Computed values

## initially bare Si(100), with buckled dimers (p(2×2)), then modified (added H: 13.5 per nm²), recoil ejection of SiH3 from the surface, kick along the outward normal to the group SiH3 as a whole, which has 1 Si-Si bond to the surface and whose Si lies 0.90 Å below the highest atom, 1.18 nm² cell at 0 K, one trajectory after a recoil of 3.858 eV
r²SCAN molecular dynamics results
peak restoring force F$_{max}$ on SiH$_3$: 2.11 eV/Å
outward normal displacement Δz of SiH$_3$ at the force maximum: 0.68 angstrom
ejection angle from the surface normal as the SiH$_3$ clears the surface: 19 degrees
surface-parallel component of the SiH$_3$ translational energy at escape: 0.03 eV
internal (rotational + vibrational) kinetic energy of the ejected SiH$_3$ as it comes clear: 0.00 eV
E$_k$(slab) when the SiH$_3$ gets clear of the surface: 0.20 eV

## amorphous SiO2 with 4.1 OH per nm², band of the symmetric Si-C stretch of CH3 bonded to Si (mixed with the motion of the slab's own bonds; one mode per cell) at the reacting site after the step O-H* + SiMe3(OEt) → O-SiMe3* + EtOH, 1.5 nm² cell
PBEsol results
remark: such values missed their lab check in r2SCAN+rVV10; one small patch, and a learned potential made the glass; the product may have lower forms; less sure, as it couples to atoms that were held
ν̃_harm: 585 cm^-1

## elementary step SiCl$_2$N(CH$_3$)$_2$* + * → N(CH$_3$)$_2$* + SiCl$_2$* on Si-terminated CoSi$_2$(111)
RPBE//rev-vdW-DF2 results
remark: not checked against measurements
reaction energy with each species adsorbed separately: 0.32 eV

## wurtzite-type Al$_{0.67}$Sc$_{0.33}$N with gallium substituted on 8.33% of the cation sites, (0001) film at 0% biaxial strain, one quasi-random Al28Sc16Ga4N48 cell, single domain
r2SCAN results
remark: not checked against measurements
piezoelectric tensor element e33: 2.35 C/m²
piezoelectric tensor element e31: -0.70 C/m²
piezoelectric tensor element e15: -0.24 C/m²
effective piezoelectric stress coefficient e$_{31}$,f of a clamped film: -2.12 C/m²

## pristine Mo(110), tetrakis(dimethylamido)hafnium adsorbed on a full inhibitor layer of acetylacetone (enol) (bound by Hacac → C5H7O2* + ½ H2; 3.3 per nm²), 1.54 nm² cell, gas at 10 Pa
transition-state theory on r²SCAN+rVV10 results
remark: not checked against measurements; with estimated vibrations
log₁₀ of the equilibrium fractional surface coverage of the undissociated molecule at 250 °C, reactions excluded: -8.7

## gas-phase dissociative electron attachment e⁻ + SiH3(dmae) → SiH3⁻ + dmae, dmae: 2-dimethylaminoethoxo
ωB97M-V//ωB97X-D3(BJ) results
remark: not checked against measurements
thermochemical threshold E$_{th}$(0 K): 3.30 eV

## InCl$_3$ on amorphous HfO$_2$ with 6.7 OH/nm², coverage 0.84 per nm², intact
RPBE-D3//r²SCAN+rVV10 results
remark: not checked against measurements; one small patch, and a learned potential made the glass; counts from the monomer, though the vapour can be largely dimers
E$_{ads}$ (negative for stable adsorption): -1.72 eV

## solid Sn(NO3)4, molecular crystal, space group P21/c, 4 formula units per primitive cell
PBE0-D4//rev-vdW-DF2 results
remark: the same calculation in rev-vdW-DF2 missed its lab check on differences between like compounds
energy of sublimation in the static-lattice approximation: 78.1 kJ mol⁻¹
latent heat of sublimation at 298 K: 72.8 kJ mol⁻¹
change in D4 dispersion energy on sublimation (static, gas minus crystal): 81.3 kJ mol⁻¹

## single Rh adatom at an A-type step on Rh(111) with Ag in every other edge site
transition-state theory on RPBE with PBEsol's prefactor results
remark: the same calculation in r2SCAN+rVV10 missed its lab check on barriers; the adatom is metastable, as it's lower once it enters or rearranges the surface; the added element's arrangement is assumed
rate constant k(25 °C) per path for descent of the step by hopping: 2.9e-07 s⁻¹
rate constant k(100 °C) per path for descent of the step by hopping: 0.0018 s⁻¹
rate constant k(250 °C) per path for descent of the step by hopping: 39 s⁻¹
rate constant k(400 °C) per path for descent of the step by hopping: 9900 s⁻¹

## amorphous multicomponent oxide with In, Ga and Zn cations in a mole ratio of 1:1:2, Zn atom (bonded to 4 O; 3.14 Å from the defect) at interstitial H (charge -1; as H on metal; nearest metals In at 1.8 Å, In at 2.0 Å, In at 2.9 Å, Zn at 3.0 Å and Zn at 3.0 Å)
LAK on r²SCAN geometries results
remark: such values missed their lab check; a learned potential made the glass; usually not the lowest form at this charge; includes a lasting rearrangement of the glass
zinc-67 quadrupolar coupling C_Q: 30.3 MHz

## fully strained (unrelaxed in-plane) epitaxial V layer on Rh(110), 3 monolayers
r²SCAN+rVV10 results
remark: the slab's magnetism may be an artefact
electron work function: 3.98 eV
shortest adlayer–Rh(substrate) interatomic distance, first adlayer: 2.48 angstrom
Bader atomic charge averaged over the first layer: 0.72 e
absolute Hirshfeld spin moment per atom of the top layer: 1.84 μ_B
surface d-band center vs. E$_F$, top layer: 0.80 eV

## TiN(111), with a full layer of O in the places of the next N, and H on one O in three, tetrakis(dimethylamido)molybdenum adsorbed, 0.93 nm² cell
r²SCAN+rVV10 results
remark: not checked against measurements; a lower, reacted state exists
ΔE$_{ads}$ for the molecularly adsorbed state (negative = stable): -1.16 eV

## reaction MoO$_2$Br$_2$* + H* → MoO$_2$Br* + HBr* on Si-terminated Mo$_3$Si(110)
RPBE//rev-vdW-DF2 results
remark: only an estimate, as no saddle converged
activation energy relative to the separately adsorbed reactants: 1.19 eV

## aqueous cleavage of the Al-O bond of Al(OH)2(H2O)-OSi(OH)3 (a cluster model of a silicate of Al) by water, 3 further explicit waters, in pure water, hydrolysis
PBE0-D3(BJ)/SMD//B3LYP-D4 results
remark: this method missed its lab check; the metal has fewer neighbors than in many solids, so may react far more easily than its film; the metal may hold too few waters; ωB97M-V's barriers on metals are below measured ones; forms with a further bridge, which can be much lower, were left out
Δ‡G at 25 °C (greatest increase from the reactants or any preceding local minimum): 44.1 kJ mol⁻¹
log10 of the Eyring rate constant per bond (s⁻¹) in pure water at 25 °C: 5.1

## a-In-Ga-O (cation ratio In:Ga = 3:1), O atom (bonded to 3 In and 1 Ga; 3.98 Å from the defect) at interstitial H (charge -1; as H on metal; nearest metals In at 1.9 Å, In at 2.0 Å, Ga at 3.0 Å, In at 3.1 Å and In at 3.4 Å)
LAK on r²SCAN geometries results
remark: such values missed their lab check; a learned potential made the glass; usually not the lowest form at this charge; includes a lasting rearrangement of the glass
¹⁷O quadrupole coupling constant (C_Q): -2.43 MHz

## HfBr$_3$ adsorbate on the Hf/N-terminated HfN(100) facet
RPBE//rev-vdW-DF2 results
remark: the same calculation in rev-vdW-DF2 missed its lab check on binding energies
adsorption Gibbs free energy ΔG$_{ads}$(T, p) at T = 200 °C and p = 10 Pa, harmonic approximation: -1.20 eV
adsorption Gibbs free energy ΔG$_{ads}$(T, p) at T = 300 °C and p = 10 Pa, harmonic approximation: -0.91 eV
adsorption Gibbs free energy ΔG$_{ads}$(T, p) at T = 400 °C and p = 10 Pa, harmonic approximation: -0.63 eV

## two-atom system of uncharged S and Cr in free space, lowest electronic state found, positive if the Cr end is positive
scalar-relativistic r²SCAN results
dipole moment at a separation of 0.5 Å: 3.62 D
dipole moment at a separation of 0.6 Å: 1.53 D
dipole moment at a separation of 0.7 Å: 1.15 D
dipole moment at a separation of 0.8 Å: 2.40 D
dipole moment at a separation of 0.9 Å: 2.35 D
dipole moment at a separation of 1 Å: 1.82 D

## zinc blende Al$_{0.75}$Sc$_{0.25}$N doped with 8.33% Ga on the cation sites, stress-free, one quasi-random Al32Sc12Ga4N48 cell
r2SCAN results
remark: the same calculation in HSE06 missed its lab check
calculated energy band gap (counting any defect levels): 3.44 eV

## hexagonal SiC (4H, P6₃mc) containing 7.6×10²⁰ Sb atoms/cm³ in place of 1.56% of the C atoms, periodic array of neutral dopants, site beside 4 Si (hexagonal), at the undoped r2SCAN lattice, site symmetry 3m, no spin-orbit coupling
TASK on r²SCAN geometries results
remark: the same calculation in HSE06 missed its lab check; another form is close in energy, and other methods may prefer it
optical effective mass of the undoped host in the rigid-band approximation at the same electron concentration: 0.407 m0
unscreened plasma energy of the undoped host in the rigid-band approximation at the same electron concentration: 1.60 eV

## gas-phase dissociative ionization e⁻ + MoCp2Me → MoCpMe⁺ + Cp + 2 e⁻
r²SCAN-D4//ωB97X-D3(BJ) results
remark: not checked against measurements
thermochemical threshold E$_{th}$(0 K): 10.04 eV

## chlorine interstitial (Cl_i) in a-In-Ga-Zn-O with In:Ga:Zn = 1:1:4, at a site where it rests at charge -1 as a chloride ion, with Cl bonded to Zn at 2.38 Å, Zn at 2.83 Å, Fermi level at the conduction band minimum, against ½Cl2
HSE06 (relaxed in HSE06) results
remark: a learned potential made the glass; not checked against measurements; one site in one model
energy of formation for charge state -1: -1.51 eV

## bixbyite diindium trioxide (space group Ia-3, no. 206), interstitial W, in the growth that favours it most, with chemical potentials relative to the elements of -0.2 eV for W
r²SCAN with HSE06 band edges results
remark: a lower state may be missing; an unsure finite-size correction; not checked against measurements
E$_{form}$ at the VBM (q = +5): -7.11 eV
E$_{form}$ at the VBM (q = +4): -5.55 eV
E$_{form}$ at the VBM (q = +3): -3.13 eV

## PO adsorbate on the Al/Sc-terminated Al$_3$Sc(111) facet
rev-vdW-DF2 results
nearest surface Al distance from adsorbate O: 1.90 angstrom
nearest surface Sc distance from adsorbate O: 2.11 angstrom
nearest surface Al distance from adsorbate P: 2.35 angstrom
nearest surface Sc distance from adsorbate P: 2.66 angstrom
intra-adsorbate O–P bond length: 1.76 angstrom

## an isolated pair of neutral Te and Pb atoms, lowest electronic state found, head-on collision, by centre-of-mass energy
scalar-relativistic MP2 results
remark: not checked against measurements
distance of closest approach r$_0$ at E = 300 eV: 1.049 angstrom